Formula, Space group, Case, Method, Remark, Result
aqueous [Ga(C6H4NO2)(H2O)4]²⁺, -, "octahedral, singlet, ligand bound by 1 carboxyl O and 1 ring N; ligand, in any protonation state: picolinate", ωB97M-V/SMD//B3LYP-D4 with no outer waters, -, ε_HOMO -10.380 eV; E(LUMO) (may correspond to a diffuse state) -0.232 eV; continuum solvation energy -976.9 kJ/mol; molecular dipole moment referenced to the center of mass 21.26 D
"Ti-substituted Pca2₁ Hf₀.₅Zr₀.₅O₂, 6.25% of cation sites", -, "(001) film at 0% biaxial strain, one quasi-random Hf15Zr15Ti2O64 cell", r2SCAN+rVV10, -, "V per cation 33.21 Å³; mean polar shift of the anions from ideal fluorite positions 0.283 Å; average in-plane normal stress, (σ_1 + σ_2)/2, tension positive 0.0 GPa"
aluminum nitride (AlN), -, "pair made of a substitutional germanium impurity at the aluminum site and a substitutional oxygen impurity at the nitrogen site, in its lowest form at each charge", DD-r2SCAN, the pair may not be bound; not checked against measurements, "minimum eigenvalue of the elastic dipole tensor P(q = +2), electron chemical potential at the VBM (positive for a defect that expands the host) -6.2 eV; intermediate principal value of the elastic dipole tensor (positive = expansive) for charge state +2, Fermi level at the VBM -6.2 eV; largest principal value of the elastic dipole tensor in charge state +2 with the Fermi level at the VBM (positive for lattice expansion) 12.7 eV"
the gas-phase dissociation HfCl3(dmp) → HfCl2(dmp) + Cl, -, dmp: 3-dimethylaminopropyl, ωB97M-V//ωB97X-D3(BJ), not checked against measurements, "bond strength (BDE, 0 K) 5.39 eV"
EtI adsorbed on bare Co(0001), -, "coverage 1.19 per nm², intact", rev-vdW-DF2, "at best metastable, as a reacted form is lower in r2SCAN+rVV10", minimum I-Co distance between adsorbate I and surface Co 2.61 Å
diamond cubic Si, Fd-3m, "vacancy of Si next to interstitial Cl, net spin 0 μB at charge +1 and 1 μB at charge 0", DD-r2SCAN, may be a broken-symmetry spin state, trap level E_t − E_v (+/0) 0.66 eV; trap depth E_c − E_t (+/0) 0.49 eV
bare Ru(0001) surface, -, "Cl atom (bonded to 3 Ru of the surface; one of 2 alike) of reacted SOCl2 (split into OS (on Ru) and 2 × Cl (on Ru)), coverage 0.99 per nm²", r2SCAN ΔSCF on r2SCAN+rVV10 geometries, other products may be lower, "Cl 2p3/2 BE (vs. E_F, one-point calibration to experiment) 198.81 eV"
the gas-phase reaction HN(CH3)2 + SiCl(OSiH3)3 → HCl + Si(OSiH3)3(N(CH3)2), -, second reactant: a molecular model of a chloride; surface modeled: silica, r2SCAN-D4//ωB97X-D3(BJ), not checked against measurements, 298 K enthalpy of the transition structure for elementary step 1 of 2 on the singlet PES relative to infinitely separated reactants 0.5 kJ/mol
clean monoclinic HfO₂(1̄11) slab, -, surface O atom (bonded to 3 Hf; 0.5 Å below the surface's top heavy atom; one of 6 alike), HSE06 ΔSCF on r2SCAN+rVV10 geometries, "its lab check passed, but had no case like this", O 1s core-electron binding energy (CEBE) relative to vacuum after calibration to a single measured line 535.17 eV; ΔBE(O 1s) vs. the substrate peak -0.32 eV
"biaxially strained H-covered Ge(001)-(2×1), ε = −3.0%", -, "reaction H* + H* → H2(g) (recombinative desorption) with one atom from each of two neighbouring top atoms that aren't dimerised (GeH-H and GeH-H), 2.41 nm² cell", transition-state theory on r2SCAN+rVV10, this method missed its lab check on barriers; a lower path may exist, "log k (base 10, s⁻¹), 300 °C -2.9; log k (base 10, s⁻¹), 400 °C -0.1; log k (base 10, s⁻¹), 500 °C 1.9"
the reaction Rh(cod)(Cp)* → Rh(cyclo[CH2CH2CHCHCH2CHCHCH])(Cp)* + H* on Rh(111) precovered with 5.1 O per nm², -, "1.57 nm² cell, cod: 1,5-cyclooctadiene", harmonic transition-state theory on rev-vdW-DF2, "this method missed its lab check on clean surfaces' barriers; any barrier to entering the layer is left out; may be too fast, as any rise to the separated fragments isn't counted", "log10 γ (reaction probability per gas-phase collision with the surface, no blocking by the layer, 300 °C) 0.0"
Sn1 Ta3, No. 223, r2SCAN structure, PBEsol + Boltzmann transport with a constant relaxation time, the same calculation in r2SCAN missed its lab check on Hall coefficients for a constant mean free path, "normal Hall coefficient at 295 K (low field, negative for n-type conduction) 4.27 ×10⁻¹⁰ m³/C"
a-In-Ga-O (cation ratio In:Ga = 1:1), -, "O atom (bonded to 2 In and 1 Ga; 2.90 Å from the defect) at an O vacancy holding one H (charge -1; as H on metal; the missing O was bonded to 2 In and 1 Ga; nearest metals In at 1.8 Å, In at 2.1 Å, Ga at 2.1 Å, In at 3.7 Å and Ga at 3.7 Å)", DFT (r2SCAN), "not checked against measurements; a learned potential made the glass; metals trap two of the electrons, and in HSE06 such forms are almost never as stable as charge +1; without the cell's charged background, about 0.2 eV higher per unit of positive charge; with the core hole its sign may differ", "ΔE_B(O 1s, initial state) with respect to the pristine-film O average -0.23 eV; initial-state O 1s core-level binding energy shift relative to the same atom in the defect-free structure -0.07 eV"
bare α-Al2O3(0001), -, "O atom (bonded to C, and to Al of the surface) of intact adsorbed HCOOH, coverage 0.73 per nm²", HSE06 ΔSCF on r2SCAN+rVV10 geometries, "not checked against measurements; at best metastable, as a reacted form is lower; less sure, as electrons probably drifted into a level that the hole pulls down", O 1s core-level shift with respect to C-bound O in gaseous HCOOH 0.78 eV
α-cristobalite SiO2(101) with 4.9 single silanols per nm², -, "reaction O-Mo(NtBu)2(NMe2)* + H → O-Mo(NtBu)2* + HNMe2 (ligand's removal by a hydrogen atom; following O-H* + Mo(NtBu)2(NMe2)2 → O-Mo(NtBu)2(NMe2)* + HNMe2; the grafted Mo is bonded to one O of the surface), 1.63 nm² cell", RPBE//r2SCAN+rVV10, not checked against measurements, "energy of the transition state above the separated reactants -0.26 eV; reverse barrier height with respect to the products in their adsorbed state 1.39 eV; maximum uphill energy along the full pathway through desorption, from any state to any later one 0.47 eV"
"SiCO glass without hydrogen (carbon content 9 at.%, represented by Si₄₂C₁₀O₆₄)", -, "reaction Si-O + HCl → Si-Cl + H-O of one molecule with one Si-O bond, at one 1.67 Å bond picked as typical, with the attacked Si bonded to 3 O and 1 C, and the leaving O to 2 Si at an angle of 131° to the bond, at the transition state", r2SCAN+rVV10, the glass is a bond-switching model, imaginary vibrational frequency with the remaining glass atoms frozen 94 cm⁻¹; r(Si_attacked–O_leaving) 1.90 Å; Si–Cl distance (attacked atom to the molecule's Cl) 2.65 Å; distance d(Cl–H) between the molecule's Cl and the H being transferred 1.75 Å; distance between the leaving O and the transferred H 1.04 Å
the aqueous half-reaction [Pd(OH)3(H2O)3]⁺ + 2 H⁺ + 2 e⁻ ⇌ [Pd(OH)(H2O)3]⁺ + 2 H2O, -, -, LC-ωPBE-D3(BJ)/SMD//B3LYP-D4 with no outer waters, the same calculation in ωB97M-V/SMD missed its lab check; the method's mean absolute error on like measurements is 0.44 V, standard reduction potential vs. SHE 1.77 V
gas-phase oxidative addition Ru(PhEt) + SiH4 → RuH(PhEt)(SiH3), -, PhEt: ethylbenzene, r2SCAN-D4 on a saddle from the learned potential OrbMol-v2, not checked against measurements; DFT didn't confirm this saddle, E_el(TS) − ΣE_el(isolated reactants) for the singlet path 42.7 kJ/mol
gaseous SbHF⁺, -, "singlet, cation of: fluorohydridoantimony", ωB97X-D3(BJ), -, harmonic vibrational frequency of mode 1 of 3 (ascending order) 710 cm⁻¹; harmonic vibrational frequency of mode 2 of 3 (ascending order) 734 cm⁻¹; harmonic vibrational frequency of mode 3 of 3 (ascending order) 2043 cm⁻¹
OBO* → BO* + O* on Mo(110), -, -, RPBE//rev-vdW-DF2, not checked against measurements, ΔE_rxn (species adsorbed separately) -0.54 eV
(001)-oriented polar orthorhombic Hf₀.₅Zr₀.₅O₂ (space group Pca2_1) between short-circuited (110)-oriented molybdenum electrodes, -, "8 cation planes thick, ordered alloy, bcc Mo strained to fit the film, abrupt single-domain model, polarization counted from cubic fluorite, polarized from bottom to top, with one O vacancy in the outermost layer at the bottom interface, one per 79 Å², neutral cell, planes counted from the interface that the polarization points away from", r2SCAN+rVV10, not checked against measurements, average cation Bader charge in cation layer 7 2.66 e; average cation Bader charge in cation layer 8 2.26 e
hydrogen interstitial (H_i) in a-In-Ga-Zn-O with In:Ga:Zn = 1:1:4, -, mean over sites, HISS + transition-state theory with r2SCAN prefactors, a learned potential made the glass; not checked against measurements; only 11 of 24 sites gave a value; in r2SCAN it would probably ionise first at some sites; a larger cell would probably lower r2SCAN's barrier at most sites, "common logarithm of the jump frequency in s⁻¹, lowest-barrier step from H on a metal to a hydroxyl group, charge -1, 100 °C -4.0; common logarithm of the jump frequency in s⁻¹, lowest-barrier step from H on a metal to a hydroxyl group, charge -1, 250 °C 1.0; common logarithm of the jump frequency in s⁻¹, lowest-barrier step from H on a metal to a hydroxyl group, charge -1, 400 °C 3.8"
"model native oxide of Mo: a-MoO₃, 4.1 OH nm⁻²", -, "reaction [C2H3O2]* + HfCl4 → Cl* + [C2H3O2]HfCl3* at a full inhibitor layer of acetic acid (bound by AcOH + OH* → C2H3O2* + H2O; 4.1 per nm²), 1.46 nm² cell, gas at 10 Pa", transition-state theory on rev-vdW-DF2//r2SCAN+rVV10, "not checked against measurements; a lower path may exist; a structure isn't fully relaxed; a surface atom is drawn up, over an unknown barrier; from a constrained structure, not a true saddle; in the adsorbed product the ligand only bridges to the surface; one patch of a glass that a learned potential made; other bonds change too; the product can fall back, so it assumes a further step that takes 1 s; the reference layer relaxed to a lower form; with estimated vibrations", "log₁₀ of the net reaction rate per surface site (s⁻¹) at 150 °C, side reactions ignored -2.1; log₁₀ of the net reaction rate per surface site (s⁻¹) at 250 °C, side reactions ignored -4.4; log₁₀ of the net reaction rate per surface site (s⁻¹) at 350 °C, side reactions ignored -5.9"
amorphous oxide with a metal composition of In:Ga:Zn = 5:1:3, -, "In atom (bonded to 5 O; 2.07 Å from the defect) at an O vacancy holding one H (charge +1; as H on metal; the missing O was bonded to 3 In and 1 Zn; nearest metals Zn at 1.6 Å, In at 2.1 Å, In at 2.6 Å, Zn at 3.0 Å and In at 3.0 Å)", HSE06 on r2SCAN geometries, "such values missed their lab check, which had only other elements; a learned potential made the glass; the sign means little, as η is near 1", ¹¹⁵In NQCC (C_Q) -196 MHz